Computed values

Calculations on the gas-phase reaction YCp2(hmds) → YCp2 + hmds (hmds: bis(trimethylsilyl)amido) with PBE0-D3(BJ) yield a Y-N distance to the leaving ligand in the reactant of 2.213 Å, a total Wiberg-Mayer bond order to the leaving ligand of 0.68, a relaxed force constant of the bond that breaks of 164 N/m, a Bader charge on the leaving ligand in the reactant of -0.73 e and an electronic dissociation energy to unrelaxed fragments of 489 kJ/mol.